Relaxed structures from a DFT study of these cases:
- O on N's site with added H near the interface of Si3N4 on the polar faces of Al0.25Ga0.75N
- O on N's site near the interface of Si3N4 on the polar faces of Al0.25Ga0.75N

They can include metastable forms and reference structures, such as a clean host or a free molecule. Learned potentials proposed many of the starting structures, and made any amorphous part.

A periodic cell (Al20Ga55H22N145OSi50, charge +1, net moment 1 μB), relaxed in r2SCAN:
293
Lattice="11.4786 0 0 -0.4415 11.4701 0 -0.3003 -0.2072 23.7841" pbc="T T T"
H 7.265 10.322 0.017
N 10.196 1.202 0.474
N 0.041 6.631 0.542
N 9.175 4.407 0.681
N 6.989 1.984 0.782
N 3.83 2.717 0.833
N 0.748 3.522 0.839
N 6.087 5.029 0.765
N 2.125 8.897 0.834
N 10.561 9.68 0.815
N 4.302 11.081 0.775
N 1.634 0.419 0.947
N 8.302 7.369 0.918
N 5.241 8.043 0.904
N 3.098 5.806 0.955
N 7.465 10.424 1.002
Ga 8.742 2.496 1.231
Al 0.401 1.68 1.348
Ga 10.139 7.855 1.318
Al 9.247 10.97 1.299
Ga 6.531 0.281 1.412
Ga 3.359 0.896 1.429
Ga 5.685 3.191 1.389
Ga 10.951 4.872 1.395
Ga 7.832 5.568 1.435
Al 4.763 6.27 1.443
Ga 1.788 7.05 1.367
Al 0.84 10.188 1.399
Ga 2.576 4.095 1.451
Ga 6.983 8.633 1.529
Ga 3.901 9.332 1.486
N 8.789 2.511 3.249
N 9.227 10.936 3.225
N 0.355 1.754 3.27
N 10.963 4.845 3.314
N 10.1 7.841 3.29
N 0.864 10.076 3.316
N 6.522 0.208 3.362
N 3.489 0.954 3.38
N 5.659 3.32 3.352
N 2.573 4.055 3.403
N 7.822 5.54 3.362
N 4.824 6.329 3.37
N 1.732 7.113 3.375
N 6.946 8.612 3.444
N 3.896 9.32 3.416
Ga 1.684 0.447 3.905
Ga 10.095 1.24 3.933
Ga 6.994 2.014 3.918
Ga 9.2 4.28 3.94
Al 3.041 5.827 3.912
Ga 8.324 7.335 3.946
Ga 10.55 9.652 3.899
Ga 7.45 10.438 3.945
Ga 3.901 2.753 3.979
Ga 0.804 3.515 3.958
Al 6.082 5.053 3.964
Ga -0.033 6.606 3.978
Al 5.213 8.078 4.004
Al 2.139 8.857 3.987
Ga 4.342 11.144 4.024
N 2.994 5.844 5.846
N 1.693 0.461 5.889
N 10.096 1.219 5.894
N 6.985 1.959 5.897
N 3.892 2.75 5.926
N 0.772 3.544 5.919
N 9.252 4.291 5.897
N 6.1 5.039 5.854
N 8.326 7.332 5.899
N 5.192 8.129 5.889
N 2.167 8.852 5.895
N 10.561 9.652 5.868
N 7.408 10.468 5.898
N -0.04 6.564 5.957
N 4.366 11.13 5.981
Ga 10.099 7.874 6.447
Al 6.54 0.219 6.521
Ga 8.758 2.49 6.504
Ga 5.664 3.255 6.526
Ga 2.568 4.05 6.515
Al 10.977 4.793 6.513
Ga 7.866 5.533 6.478
Ga 4.772 6.318 6.508
Al 1.726 7.098 6.482
Ga 6.972 8.65 6.485
Al 3.896 9.368 6.516
Ga 0.847 10.148 6.536
Ga 9.206 10.911 6.529
Ga 3.454 0.965 6.555
Ga 0.384 1.736 6.551
H 8.796 9.138 7.357
N 6.538 0.214 8.431
N 10.988 4.789 8.413
N 7.833 5.551 8.422
N 1.727 7.101 8.376
N 3.918 9.33 8.409
N 3.423 0.999 8.521
N 0.418 1.698 8.527
N 8.756 2.502 8.45
N 5.632 3.282 8.487
N 2.611 4.006 8.481
N 4.828 6.314 8.471
O 10.136 7.872 8.493
N 6.933 8.625 8.455
N 0.841 10.181 8.521
N 9.216 10.918 8.513
Ga 9.198 4.304 9.034
Al 6.1 5.025 9.05
Ga 0.027 6.538 9.047
Ga 8.239 7.331 9.031
Al 5.2 8.087 9.034
Ga 10.089 1.258 9.121
Ga 6.978 1.998 9.094
Al 3.9 2.755 9.102
Ga 0.851 3.506 9.137
Ga 3.032 5.806 9.091
Ga 2.162 8.858 9.123
Ga 7.416 10.419 9.103
Ga 4.31 11.136 9.067
Al 1.726 0.459 9.17
Ga 10.589 9.788 9.252
N 6.132 5.004 10.941
N -0.018 6.646 10.942
N 8.357 7.387 10.91
N 5.211 8.087 10.916
N 3.904 2.765 11
N 9.196 4.315 10.951
N 2.965 5.842 11.035
N 4.263 11.05 11.005
N 1.684 0.449 11.089
N 10.068 1.297 11.061
N 7.04 1.983 11.062
N 0.819 3.495 11.132
N 2.183 8.806 11.083
N 7.429 10.414 11.054
N 10.559 9.755 11.218
Ga 10.967 4.86 11.54
Ga 6.459 0.174 11.6
Al 8.783 2.581 11.587
Ga 5.669 3.229 11.639
Ga 7.861 5.617 11.591
Ga 4.784 6.272 11.563
Ga 10.104 7.9 11.614
Ga 6.98 8.601 11.57
Al 3.933 9.271 11.617
Ga 3.474 0.97 11.716
Al 0.355 1.705 11.662
Al 1.677 7.072 11.685
Ga 2.608 4.056 11.791
Ga 9.118 11.038 11.787
Ga 0.962 10.121 11.893
H 0.231 1.495 13.236
H 3.682 1.113 13.287
N 6.095 0.019 13.428
N 8.945 2.949 13.388
N 6.982 8.28 13.446
N 10.797 5.205 13.455
N 8.08 5.775 13.496
N 5.011 6.111 13.455
N 1.394 7.155 13.547
N 9.994 7.82 13.495
N 4.06 8.697 13.557
N 5.578 3.144 13.728
N 2.954 4.281 13.658
N 9.028 -0.005 13.804
N 1.574 9.834 13.816
H 6.551 3.397 13.943
H -0.014 4.536 13.881
Si 9.15 4.569 13.942
Si 8.396 7.419 14.014
Si 5.49 7.62 14.048
H 4.262 9.629 13.958
Si -0.211 6.844 14.125
Si 4.556 4.659 14.218
H 0.447 2.651 14.299
Si 2.385 8.345 14.323
H 9.327 10.974 14.365
Si 5.617 1.351 14.466
Si 6.96 11.186 14.491
Si 8.845 1.728 14.573
N 0.552 3.396 15
Si 2.174 3.902 15.124
Si 0.896 10.608 15.113
N 7.27 1.388 15.152
N 1.527 0.81 15.377
N 10.669 10.651 15.532
N 9.204 4.323 15.607
N 3.374 2.743 15.707
N 8.465 7.86 15.715
N 4.663 0.47 15.773
N 10.101 1.84 15.77
N 5.69 7.659 15.756
N 6.59 10.178 15.789
N 4.71 4.841 15.947
N -0.383 6.795 15.871
Si 10.62 3.461 16.033
N 2.808 8.048 16.006
Si -0.098 0.81 16.143
Si 3.024 1.183 16.145
H 9.04 5.112 16.219
N 1.95 5.259 16.245
Si 7.036 8.591 16.302
N 1.283 10.021 16.749
Si 4.54 3.35 16.844
Si 9.805 7.587 16.756
Si 4.371 7.931 16.752
Si 5.27 10.867 16.785
H 6.434 2.079 16.938
Si 0.502 5.754 17.011
Si 3.442 5.399 17.056
Si -0.368 10.199 17.154
N 4.243 9.579 17.386
N 11.077 4.212 17.472
Si 2.507 9.168 17.457
N 5.699 2.373 17.587
H 6.811 6.045 17.695
N 2.593 1.356 17.791
N 10.297 8.918 17.796
N -0.144 0.316 17.863
N 9.398 6.434 17.944
N 6.853 0.124 18.034
N 4.054 6.706 17.954
N 7.083 8.769 18.012
N 3.491 4.009 18.055
H 2.036 0.619 18.197
N 0.606 6.75 18.445
H 8.745 2.14 18.507
Si 7.927 5.992 18.652
Si 7.372 10.363 18.74
Si 2.669 2.736 18.796
Si 10.063 3.887 18.913
Si 5.916 1.28 19.015
N 9.644 2.207 18.979
N 8.356 4.429 19.2
Si 10.567 6.513 19.229
N 2.107 8.852 19.192
Si 10.361 0.685 19.279
N 8.978 10.672 19.363
Si 10.11 9.297 19.501
Si 6.501 8.126 19.577
Si 4.274 6.28 19.679
N 4.978 -0.061 19.813
N 1.296 3.029 19.826
Si 1.606 7.27 19.798
N 10.93 4.98 19.937
N 3.81 2.306 19.981
N 5.425 4.906 20.022
N 2.564 5.862 20.132
N 7.498 6.863 20.105
N 4.893 7.926 20.128
N 6.4 2.479 20.237
N 9.9 7.772 20.175
N 6.64 9.755 20.177
Si 7.11 4.047 20.297
N 2.14 0.321 20.365
Si 1.716 10.066 20.438
Si 1.127 4.656 20.472
N -0.029 9.89 20.456
Si 4.893 3.374 20.613
Si 3.773 0.745 20.652
Si 4.781 9.737 20.66
Si 1.125 1.598 20.909
N 10.986 0.937 20.999
H -0.389 10.703 20.973
Si 8.694 7.376 21.326
N 0.706 7.372 21.42
H 0.164 8.236 21.379
N 3.136 9.878 21.533
Si 7.26 10.095 21.775
N 8.366 0.285 22.014
N 7.347 4.325 22.037
N 0.776 4.831 22.188
N 9.547 6.032 22.221
N 8.207 8.748 22.184
H 7.559 0.835 22.332
N 4.07 0.945 22.332
N 4.505 3.652 22.27
N 5.53 10.149 22.266
Si 9.805 1.259 22.367
N 1.664 2.296 22.398
N 10.106 3.038 22.379
H 5.47 6.148 22.396
Si -0.162 6.244 22.499
Si 8.957 4.407 22.687
Si 5.762 4.756 22.793
Si 4.047 10.829 22.808
Si 3.42 2.416 22.895
Si 0.368 3.351 22.897
H 1.902 8.667 23.597
H 10.206 9.448 23.575
H 7.945 7.323 23.69
H 4.969 7.894 23.667

A periodic cell (Al20Ga55H22N145OSi50, charge +2), relaxed in r2SCAN:
293
Lattice="11.4786 0 0 -0.4415 11.4701 0 -0.3003 -0.2072 23.7841" pbc="T T T"
H 7.272 10.24 0.05
N 10.199 1.201 0.467
N 0.045 6.625 0.535
N 9.18 4.402 0.671
N 6.995 1.985 0.77
N 3.831 2.715 0.826
N 0.748 3.52 0.832
N 6.087 5.025 0.75
N 2.121 8.894 0.819
N 10.567 9.68 0.795
N 4.3 11.084 0.766
N 1.636 0.417 0.949
N 3.097 5.801 0.936
N 8.3 7.376 0.948
N 5.257 8.045 0.942
N 7.466 10.407 1.031
Ga 8.75 2.491 1.214
Al 0.405 1.681 1.339
Ga 1.792 7.046 1.349
Ga 10.158 7.855 1.286
Al 9.26 10.972 1.271
Ga 6.524 0.284 1.375
Ga 3.36 0.899 1.419
Ga 5.684 3.188 1.37
Ga 2.574 4.091 1.437
Ga 10.953 4.869 1.383
Ga 7.831 5.552 1.404
Al 4.762 6.254 1.416
Al 0.841 10.187 1.391
Ga 3.889 9.34 1.459
Ga 6.99 8.627 1.588
N 8.792 2.499 3.24
N 9.256 10.944 3.203
N 6.513 0.221 3.336
N 0.364 1.755 3.264
N 5.658 3.318 3.34
N 10.966 4.841 3.306
N 7.826 5.513 3.338
N 4.817 6.305 3.344
N 10.139 7.84 3.265
N 0.857 10.074 3.313
N 3.492 0.952 3.374
N 2.575 4.048 3.392
N 1.747 7.109 3.364
N 3.877 9.329 3.389
N 6.957 8.603 3.558
Ga 1.688 0.446 3.898
Ga 10.113 1.251 3.929
Ga 6.993 2.024 3.908
Ga 9.211 4.258 3.931
Al 3.037 5.811 3.904
Ga 8.418 7.253 3.876
Al 5.123 8.046 3.937
Ga 10.556 9.651 3.907
Ga 7.488 10.541 3.878
Ga 3.902 2.749 3.971
Ga 0.81 3.512 3.951
Al 6.083 5.043 3.95
Ga -0.007 6.593 3.966
Al 2.128 8.857 3.98
Ga 4.34 11.146 4.015
N 6.107 5.041 5.842
N 3.003 5.841 5.84
N 5.164 8.114 5.838
Ga 6.993 8.622 5.76
N 1.695 0.454 5.883
N 10.099 1.214 5.889
N 6.989 1.95 5.889
N 3.897 2.747 5.918
N 0.776 3.54 5.912
N 9.254 4.289 5.888
N -0.027 6.555 5.945
N 8.375 7.319 5.862
N 2.168 8.852 5.888
N 10.534 9.641 5.885
N 7.435 10.472 5.869
N 4.377 11.122 5.972
Ga 10.129 7.863 6.444
Al 6.545 0.211 6.524
Ga 0.39 1.734 6.548
Ga 8.76 2.487 6.501
Ga 5.668 3.25 6.521
Ga 2.572 4.044 6.513
Al 10.982 4.787 6.507
Ga 7.869 5.527 6.474
Ga 4.777 6.306 6.511
Al 1.735 7.095 6.478
Al 3.894 9.372 6.515
Ga 0.842 10.146 6.538
Ga 9.216 10.912 6.541
Ga 3.457 0.962 6.551
H 6.884 8.889 7.659
N 6.548 0.214 8.432
N 8.757 2.501 8.445
N 10.985 4.796 8.405
N 7.833 5.561 8.411
N 1.723 7.106 8.371
O 10.094 7.899 8.445
N 3.923 9.329 8.405
N 3.429 0.998 8.515
N 0.419 1.698 8.521
N 5.633 3.291 8.479
N 2.611 4.007 8.476
N 4.83 6.325 8.469
N 0.838 10.181 8.517
N 9.211 10.902 8.496
N 6.941 8.663 8.641
Ga 9.2 4.301 9.033
Ga 0.022 6.543 9.04
Ga 8.276 7.316 9.04
Ga 10.093 1.253 9.118
Ga 6.976 2.01 9.097
Al 3.901 2.757 9.103
Ga 0.851 3.508 9.138
Al 6.1 5.031 9.055
Ga 3.026 5.805 9.095
Al 5.162 8.083 9.084
Ga 2.158 8.862 9.128
Ga 4.314 11.138 9.077
Al 1.729 0.461 9.169
Ga 7.445 10.497 9.187
Ga 10.587 9.8 9.259
N 9.192 4.32 10.946
N 6.129 5.01 10.941
N -0.026 6.657 10.931
N 8.355 7.393 10.913
N 5.203 8.089 10.945
N 3.904 2.769 10.998
N 2.961 5.845 11.033
N 4.267 11.053 11.01
N 1.682 0.452 11.081
N 10.066 1.298 11.055
N 7.037 1.99 11.06
N 0.816 3.5 11.128
N 2.184 8.812 11.082
N 7.435 10.434 11.105
N 10.556 9.763 11.22
Ga 10.963 4.866 11.539
Ga 6.452 0.191 11.625
Al 8.784 2.586 11.588
Ga 5.666 3.234 11.646
Ga 7.858 5.62 11.6
Ga 4.777 6.27 11.58
Ga 10.101 7.908 11.624
Ga 6.98 8.608 11.59
Al 3.928 9.28 11.642
Ga 3.467 0.975 11.72
Al 0.353 1.708 11.66
Al 1.673 7.078 11.685
Ga 2.606 4.057 11.795
Ga 9.129 11.051 11.829
Ga 0.963 10.127 11.899
H 0.228 1.488 13.231
H 3.65 1.109 13.287
N 6.092 0.031 13.444
N 8.947 2.95 13.387
N 10.797 5.208 13.451
N 8.08 5.776 13.498
N 5.009 6.113 13.462
N 1.391 7.158 13.545
N 9.992 7.824 13.499
N 6.981 8.279 13.455
N 4.058 8.702 13.568
N 5.58 3.147 13.731
N 2.955 4.282 13.658
N 9.034 0 13.82
N 1.571 9.835 13.815
H 6.553 3.403 13.945
H -0.014 4.539 13.878
Si 9.152 4.57 13.944
Si 8.396 7.42 14.023
H 4.258 9.63 13.98
Si -0.211 6.846 14.129
Si 5.487 7.621 14.058
Si 4.556 4.659 14.225
H 0.447 2.651 14.303
Si 2.381 8.345 14.328
H 9.33 10.981 14.391
Si 5.623 1.361 14.487
Si 6.961 11.194 14.503
Si 8.849 1.736 14.582
N 0.551 3.401 14.997
Si 2.174 3.904 15.125
Si 0.893 10.612 15.113
N 7.276 1.395 15.165
N 1.526 0.813 15.376
N 10.667 10.655 15.532
N 9.206 4.324 15.607
N 3.376 2.744 15.706
N 8.465 7.861 15.72
N 4.664 0.474 15.78
N 10.105 1.845 15.774
N 5.689 7.659 15.763
N 6.588 10.179 15.794
N -0.384 6.796 15.872
Si 10.624 3.465 16.035
N 4.711 4.842 15.951
N 2.805 8.048 16.009
Si -0.096 0.813 16.146
Si 3.024 1.185 16.146
H 9.033 5.109 16.221
N 1.95 5.261 16.245
Si 7.036 8.592 16.308
N 1.28 10.023 16.746
Si 4.541 3.351 16.849
Si 9.805 7.587 16.759
Si 4.369 7.932 16.756
Si 5.268 10.867 16.791
H 6.44 2.086 16.946
Si 0.502 5.756 17.012
Si 3.441 5.4 17.058
Si -0.37 10.199 17.154
N 4.24 9.579 17.388
N 11.079 4.214 17.474
Si 2.504 9.17 17.457
N 5.7 2.375 17.591
H 6.807 6.049 17.698
N 2.589 1.357 17.79
N 10.297 8.918 17.799
N -0.144 0.316 17.864
N 9.397 6.435 17.947
N 6.853 0.122 18.038
N 4.052 6.706 17.957
N 7.082 8.769 18.017
N 3.489 4.01 18.057
H 2.031 0.62 18.193
N 0.603 6.751 18.447
H 8.746 2.141 18.505
Si 7.925 5.993 18.654
Si 7.372 10.362 18.745
Si 2.665 2.737 18.793
Si 10.062 3.888 18.913
Si 5.917 1.277 19.016
N 9.643 2.207 18.981
N 8.354 4.428 19.197
Si 10.564 6.515 19.232
N 2.105 8.852 19.191
Si 10.358 0.685 19.275
N 8.977 10.672 19.367
Si 10.109 9.298 19.503
Si 6.499 8.124 19.578
Si 4.271 6.28 19.679
N 4.979 -0.066 19.816
N 1.293 3.029 19.824
Si 1.606 7.27 19.795
N 10.927 4.981 19.94
N 3.807 2.304 19.978
N 5.425 4.905 20.024
N 2.563 5.861 20.132
N 7.495 6.861 20.11
N 4.891 7.925 20.131
N 6.399 2.475 20.239
N 9.895 7.774 20.181
N 6.64 9.752 20.183
Si 7.109 4.043 20.29
N 2.139 0.319 20.362
Si 1.713 10.064 20.436
Si 1.127 4.657 20.466
N -0.03 9.887 20.462
Si 3.771 0.744 20.645
Si 4.892 3.371 20.608
Si 4.779 9.731 20.659
Si 1.125 1.596 20.903
N 10.985 0.935 20.995
H -0.389 10.704 20.974
Si 8.688 7.374 21.33
N 0.705 7.372 21.418
H 0.163 8.237 21.376
N 3.133 9.874 21.534
Si 7.255 10.091 21.781
N 8.365 0.277 22.022
N 7.347 4.325 22.032
N 0.777 4.829 22.184
N 9.545 6.033 22.226
N 8.192 8.737 22.206
H 7.556 0.835 22.32
N 4.068 0.944 22.327
N 4.502 3.651 22.265
N 5.528 10.141 22.274
Si 9.806 1.258 22.352
N 1.662 2.292 22.396
N 10.105 3.036 22.372
H 5.465 6.154 22.395
Si -0.162 6.24 22.486
Si 8.959 4.405 22.674
Si 5.76 4.757 22.772
Si 4.042 10.828 22.795
Si 3.417 2.415 22.884
Si 0.367 3.349 22.887
H 1.887 8.665 23.579
H 10.221 9.452 23.553
H 7.921 7.372 23.723
H 5.033 7.914 23.706

A periodic cell (Al20Ga55H22N145OSi50, charge +1, net moment 1 μB), relaxed in r2SCAN:
293
Lattice="11.4786 0 0 -0.4415 11.4701 0 -0.3003 -0.2072 23.7841" pbc="T T T"
H 7.275 10.329 0.016
N 10.194 1.192 0.475
N 0.037 6.622 0.541
N 9.17 4.396 0.674
N 6.987 1.972 0.782
N 3.828 2.707 0.831
N 0.748 3.51 0.834
N 6.084 5.019 0.761
N 2.121 8.892 0.833
N 10.558 9.67 0.821
N 4.301 11.074 0.776
N 1.633 0.406 0.947
N 3.099 5.795 0.942
N 8.299 7.362 0.919
N 5.236 8.037 0.899
N 7.466 10.42 1.004
Ga 8.74 2.485 1.23
Al 0.401 1.669 1.346
Ga 10.136 7.847 1.323
Al 9.248 10.961 1.308
Ga 6.53 0.271 1.418
Ga 3.357 0.886 1.429
Ga 5.683 3.18 1.385
Ga 2.575 4.087 1.445
Ga 10.947 4.857 1.383
Ga 7.829 5.557 1.427
Al 4.761 6.262 1.436
Ga 1.792 7.042 1.354
Al 0.835 10.178 1.406
Ga 6.977 8.631 1.521
Ga 3.896 9.326 1.486
N 8.787 2.497 3.248
N 9.227 10.922 3.236
N 0.354 1.738 3.267
N 5.656 3.305 3.348
N 10.961 4.821 3.297
N 10.096 7.824 3.3
N 0.851 10.063 3.325
N 6.524 0.193 3.37
N 3.486 0.941 3.381
N 2.573 4.045 3.396
N 7.816 5.523 3.352
N 4.822 6.32 3.362
N 1.74 7.105 3.36
N 6.935 8.609 3.435
N 3.888 9.312 3.416
Ga 1.681 0.433 3.911
Ga 10.096 1.229 3.938
Ga 6.993 2.001 3.919
Ga 9.197 4.268 3.932
Al 3.042 5.816 3.906
Ga -0.018 6.575 3.943
Ga 8.299 7.32 3.926
Ga 10.543 9.64 3.921
Ga 3.898 2.741 3.975
Ga 0.806 3.497 3.95
Al 6.076 5.038 3.955
Al 5.205 8.07 4
Al 2.132 8.848 3.989
Ga 7.453 10.425 3.961
Ga 4.341 11.134 4.027
N 6.09 5.023 5.843
N 2.996 5.833 5.841
N 1.689 0.439 5.892
N 10.1 1.205 5.897
N 6.985 1.943 5.897
N 3.889 2.736 5.921
N 0.78 3.518 5.909
N 9.249 4.281 5.889
N -0.017 6.513 5.907
N 8.294 7.326 5.873
N 5.183 8.121 5.886
N 2.155 8.844 5.898
N 10.528 9.606 5.915
N 7.43 10.443 5.923
N 4.369 11.118 5.984
Ga 10.09 7.786 6.312
Al 6.548 0.201 6.529
Ga 8.757 2.478 6.501
Ga 5.661 3.239 6.522
Ga 2.57 4.038 6.511
Al 10.983 4.758 6.499
Ga 7.853 5.518 6.467
Ga 4.771 6.309 6.502
Al 1.724 7.085 6.468
Ga 6.965 8.639 6.479
Al 3.886 9.36 6.519
Ga 3.453 0.953 6.555
Ga 0.389 1.719 6.556
Ga 0.83 10.134 6.565
Ga 9.213 10.902 6.56
O 9.969 7.416 8.254
N 6.548 0.201 8.437
N 8.745 2.507 8.445
N 10.999 4.72 8.402
N 7.783 5.491 8.408
N 1.714 7.104 8.367
N 6.948 8.628 8.433
N 3.912 9.328 8.412
N 3.448 1.014 8.521
N 0.427 1.688 8.535
N 5.624 3.266 8.482
N 2.615 4.01 8.48
N 4.828 6.316 8.468
N 0.89 10.242 8.54
N 9.218 10.96 8.515
H 10.21 8.342 8.745
Ga 9.189 4.297 9.028
Al 6.075 4.999 9.049
Ga 0.064 6.436 9.042
Ga 8.13 7.254 9.029
Al 5.205 8.098 9.024
Ga 10.081 1.286 9.124
Ga 6.975 1.99 9.094
Al 3.906 2.761 9.104
Ga 0.862 3.483 9.142
Ga 3.035 5.813 9.087
Ga 2.148 8.871 9.134
Ga 7.448 10.415 9.108
Ga 4.318 11.134 9.068
Al 1.766 0.493 9.184
Ga 10.647 9.986 9.402
N 9.194 4.331 10.947
N 6.131 5.015 10.94
N -0.025 6.665 10.922
N 8.362 7.401 10.893
N 5.219 8.099 10.909
N 3.909 2.785 11.002
N 2.962 5.86 11.031
N 4.27 11.06 11.008
N 1.708 0.484 11.107
N 10.069 1.326 11.067
N 7.041 1.993 11.063
N 0.82 3.513 11.137
N 2.179 8.829 11.095
N 7.449 10.428 11.065
N 10.585 9.86 11.363
Ga 10.961 4.876 11.542
Ga 6.468 0.18 11.6
Al 8.781 2.6 11.589
Ga 5.674 3.242 11.644
Ga 7.863 5.631 11.594
Ga 4.785 6.285 11.56
Ga 10.111 7.96 11.589
Ga 6.988 8.617 11.569
Al 3.938 9.279 11.615
Ga 3.496 0.993 11.721
Al 0.357 1.723 11.672
Al 1.673 7.093 11.68
Ga 2.608 4.073 11.791
Ga 9.113 11.087 11.852
Ga 0.99 10.163 11.951
H 0.226 1.508 13.243
H 3.741 1.145 13.298
N 6.098 0.025 13.428
N 8.937 2.961 13.392
N 6.983 8.285 13.442
N 10.796 5.213 13.454
N 8.077 5.783 13.497
N 5.009 6.119 13.452
N 1.391 7.172 13.543
N 9.992 7.823 13.477
N 4.066 8.701 13.556
N 5.577 3.157 13.726
N 2.953 4.29 13.658
N 9.022 0.018 13.83
N 1.603 9.851 13.842
H 6.549 3.406 13.949
H -0.015 4.545 13.879
Si 9.148 4.58 13.944
Si 8.399 7.429 14.008
Si 5.493 7.626 14.046
H 4.267 9.634 13.957
Si -0.214 6.856 14.119
Si 4.556 4.667 14.217
H 0.444 2.656 14.3
Si 2.394 8.349 14.327
H 9.323 10.994 14.387
Si 5.594 1.356 14.456
Si 6.951 11.205 14.503
Si 8.831 1.748 14.587
N 0.55 3.402 14.999
Si 2.173 3.908 15.123
Si 0.899 10.615 15.13
N 7.252 1.404 15.157
N 1.521 0.818 15.382
N 10.67 10.654 15.538
N 9.205 4.333 15.608
N 3.372 2.746 15.704
N 8.468 7.871 15.71
N 4.654 0.469 15.773
N 10.095 1.849 15.777
N 5.691 7.663 15.755
N 6.585 10.185 15.791
N 4.709 4.845 15.946
N -0.384 6.803 15.867
Si 10.62 3.469 16.033
N 2.809 8.049 16.009
Si -0.104 0.815 16.147
Si 3.021 1.187 16.147
H 9.04 5.119 16.223
N 1.949 5.263 16.244
Si 7.037 8.597 16.3
Si 4.539 3.352 16.843
Si 9.804 7.593 16.753
Si 4.373 7.933 16.753
N 1.282 10.026 16.761
Si 5.264 10.87 16.786
H 6.426 2.076 16.932
Si 0.5 5.76 17.008
Si 3.441 5.401 17.056
Si -0.371 10.203 17.161
N 4.243 9.579 17.389
N 11.077 4.217 17.473
Si 2.508 9.167 17.462
N 5.694 2.372 17.585
H 6.809 6.047 17.69
N 2.591 1.359 17.792
N 10.295 8.92 17.799
N -0.149 0.321 17.867
N 9.396 6.437 17.94
N 6.851 0.125 18.035
N 4.055 6.706 17.955
N 7.083 8.77 18.011
N 3.488 4.01 18.054
H 2.036 0.62 18.198
N 0.604 6.753 18.444
H 8.739 2.144 18.518
Si 7.926 5.993 18.648
Si 7.369 10.363 18.741
Si 2.667 2.738 18.795
Si 10.061 3.889 18.912
Si 5.913 1.28 19.014
N 9.642 2.209 18.983
N 8.354 4.43 19.196
Si 10.565 6.514 19.227
N 2.107 8.849 19.195
Si 10.356 0.686 19.281
N 8.975 10.673 19.366
Si 10.107 9.297 19.504
Si 6.499 8.125 19.575
Si 4.272 6.279 19.679
N 4.976 -0.063 19.812
N 1.292 3.028 19.824
Si 1.603 7.269 19.799
N 10.928 4.982 19.936
N 3.807 2.305 19.981
N 5.422 4.905 20.021
N 2.562 5.86 20.131
N 7.495 6.862 20.102
N 4.891 7.925 20.129
N 6.397 2.478 20.234
N 9.897 7.77 20.175
N 6.637 9.754 20.177
Si 7.107 4.047 20.292
N 2.139 0.318 20.363
Si 1.715 10.063 20.439
Si 1.123 4.654 20.471
N -0.03 9.887 20.459
Si 3.771 0.743 20.65
Si 4.891 3.371 20.612
Si 4.779 9.735 20.66
Si 1.124 1.594 20.907
N 10.985 0.933 20.999
H -0.389 10.701 20.973
Si 8.69 7.372 21.325
N 0.702 7.368 21.421
H 0.161 8.232 21.38
N 3.134 9.874 21.534
Si 7.258 10.091 21.774
N 8.363 0.28 22.013
N 7.343 4.322 22.033
N 0.772 4.826 22.186
N 9.542 6.027 22.219
N 8.203 8.743 22.184
H 7.556 0.83 22.333
N 4.069 0.94 22.33
N 4.502 3.647 22.268
N 5.528 10.145 22.266
Si 9.803 1.252 22.367
N 1.664 2.291 22.395
N 10.104 3.031 22.376
H 5.465 6.143 22.396
Si -0.167 6.238 22.497
Si 8.954 4.4 22.682
Si 5.759 4.75 22.79
Si 4.046 10.825 22.808
Si 3.418 2.41 22.893
Si 0.367 3.344 22.892
H 1.895 8.672 23.595
H 10.202 9.439 23.581
H 7.947 7.316 23.691
H 4.961 7.889 23.661
